Simulation summary

We ran DFT (r2SCAN) on an O atom (bonded to 2 In and 1 Ga; 3.05 Å from the defect) at an O vacancy (charge +2; the missing O was bonded to 2 In and 2 Zn; nearest metals Zn at 2.3 Å, In at 2.5 Å, Zn at 3.1 Å, Ga at 3.3 Å and In at 3.3 Å) in a-InGaZnO4 at a low density of 5.24 g/cm³ (remark: such values missed their lab check; a learned potential made the glass) and found that its ¹⁷O quadrupole coupling C_Q (eQV_zz/h) is 5.43 MHz and its electric field gradient asymmetry parameter is 0.14. When the reaction Hf(NMe2)4 → HfC8H24N4(H)* (in which the surface's O-H bond parts, with what it took from the surface in brackets; Hf(NMe2)4 = tetrakis(dimethylamido)hafnium) at a full inhibitor layer of methanethiol (bound by MeSH + OH* → CH3S* + H2O; 3.3 per nm²) on a-HfO2 (6.7 OH/nm²) (A = 1.19 nm² per cell) is calculated with HSE06-D3(BJ)//r2SCAN+rVV10 (remark: not checked against measurements; one patch of a glass that a learned potential made), the energy change of reaction from isolated reactants to adsorbed products is -1.82 eV. We ran transition-state theory on r2SCAN+rVV10 on MoO2Cl2 adsorbed on a full inhibitor layer of butylphosphonic acid (bound by BuPO3H2 + OH* → PC4H10O3* + H2O; 0.7 per nm²) on methylated amorphous SiO2 with 2.8 × 10¹⁴ Si-CH3/cm² and 1.4 × 10¹⁴ OH/cm² (SiOCH model) (surface cell area 1.45 nm², p = 10 Pa) (remark: not checked against measurements; one patch of a glass that a learned potential made; the slab may have a lower form; with estimated vibrations) and found that its log10 θ_mol,eq (fractional, non-reactive) at 400 °C is -7.4.